Calculated properties

ZnInGaO4 (R3m), Y on Ga's site, ordered model, neutral, 1e20 defects/cm³, 300 K, relaxation-time approximation
functional: HSE06 (partly with r2SCAN force constants) + T-matrix and Boltzmann transport
remark: the same calculation in r2SCAN missed its lab check; the real, disordered material conducts heat much less well
phonon frequency (below which 50% of the heat is carried): 1.7 THz
phonon mean free path (below which 50% of the heat is carried): 210 nm

clean (-111) surface of monoclinic HfO2, ordered monolayer of the amine C6H7N (R-NH2 → RNH2*, R = phenyl), areal density 2.29 nm⁻², 1-molecule supercell
functional: optB88-vdW on rev-vdW-DF2 geometries
remark: not checked against measurements
reaction energy per molecule (from the uncoated surface and the gas, negative if favourable): -1.83 eV

β-Ga2O3 (C2/m), Te on O's site, on the O site with 3 Ga neighbours at a mean 1.91 Å, net spin 1 μB at charge +5 and 0 μB at charge +4
functional: r²SCAN
remark: it has rearranged away from the named sites; one charge is never the lowest (negative U); the same atoms are lower as another defect; an unsure charge correction; such energies were too low in their lab check
vertical emission energy if radiative (electron capture at charge +5): 1.52 eV

Ir(111) with 3.9×10¹⁴ F/cm² on its terrace, etch step *IrF4 + *F → IrF5(g) (the Ir is an adatom, and takes F from the terrace), surface unit cell of 1.02 nm²
functional: r2SCAN+rVV10
remark: not checked against measurements
activation barrier: 0.73 eV
reverse barrier (from the adsorbed products): 0.46 eV

thermal ALD of RhSi on Si-terminated MnP-type RhSi(011) (axes b < a < c) from RhF6, then SiCl4, then H2, doses: 10 Pa for 2 s then 100 Pa for 10 s then 100 Pa for 10 s, with 5 s purges
functional: a mean-field microkinetic model on rev-vdW-DF2 (worse than guessing on published processes)
remark: this model missed its lab check; saturation is unsure, as dense layers rebuild the surface; self-limited growth, off the film's composition
net Rh growth per cycle (200 °C): 1.4 atoms/nm²
net Si growth per cycle (200 °C): 0.00 atoms/nm²
net Rh growth per cycle (300 °C): 2.3 atoms/nm²
net Si growth per cycle (300 °C): 0.00 atoms/nm²
net Rh growth per cycle (400 °C): 2.6 atoms/nm²
net Si growth per cycle (400 °C): 0.00 atoms/nm²

the gas-phase dissociative electron attachment e⁻ + ZrHCl2 → ZrCl2⁻ + H
functional: PBE0-D3(BJ)//ωB97X-D3(BJ)
remark: not checked against measurements
thermochemical threshold energy at 0 K: 1.69 eV

gaseous BH(NMe2), name: (dimethylamido)hydridoboron
functional: ωB97X-D3(BJ)
Hirshfeld charge on the B atom: 0.04 e
Hirshfeld charge on the lone H on the central B: -0.06 e
Hirshfeld charge on the dimethylamido ligand: 0.02 e
Hirshfeld spin population on the B atom: 0.80
Hirshfeld spin population on the lone H on the central B: 0.07
Hirshfeld spin population on the dimethylamido ligand: 0.13

the gas-phase dissociation MoOCl(OiPr) → MoO(OiPr) + Cl
functional: B2GP-PLYP-D3(BJ)//ωB97X-D3(BJ)
remark: not checked against measurements
bond dissociation energy at 0 K: 4.39 eV

the aqueous cleavage of the Si-H bond of SiH3-H by HF2⁻, 3 further explicit waters, etchant at 1 mol/L, associative path
functional: LC-ωPBE-D3(BJ)/SMD//B3LYP-D4
remark: this method missed its lab check
Gibbs energy of the reactant complex relative to the separated reactants (25 °C): 25.1 kJ/mol
Gibbs energy of the first transition state relative to the separated reactants (Si-F forms and 2 H transfers, 25 °C): 71.1 kJ/mol
Gibbs energy of the intermediate relative to the separated reactants (adduct, 25 °C): 66.7 kJ/mol
Gibbs energy of the second transition state relative to the separated reactants (Si-H breaks and H transfer, 25 °C): 72.5 kJ/mol
Gibbs energy of the product complex relative to the separated reactants (25 °C): -55.7 kJ/mol

gaseous PCl2
functional: PBE0-D3(BJ)
dipole moment: 0.57 D
HOMO energy: -6.64 eV
calculated HOMO-LUMO gap: 3.46 eV
zero-point energy: 7.6 kJ/mol
standard entropy at 298 K: 287 J/(mol K)
harmonic wavenumber of the strongest infrared band: 524 cm-1

reaction Ru(CH2CHCHCH2)(PhEt)* → Ru(cyclo[C(CH2CH2)CHCHCHCHCH])(CH2CHCHCH2)* + H* on Ru(10-15), PhEt: ethylbenzene
functional: harmonic transition-state theory on rev-vdW-DF2
remark: this method missed its lab check on barriers; a bond is so stretched that an adsorbate may be little more than its pieces; DFT didn't follow the whole path; further bonds break past the saddle
log10 of the backward rate constant in s⁻¹ (300 °C, per site at unit coverages): -5.6

H abstraction from adsorbed cyclo[CH2CH2CH2CH2CH2CH2CHCH] giving adsorbed cyclo[CH2CH2CH2CHCH2CH2CHCH] and adsorbed H on Al-terminated θ-CuAl2(001)
functional: optB88-vdW//rev-vdW-DF2
remark: not checked against measurements
reaction energy (each species adsorbed separately): 0.46 eV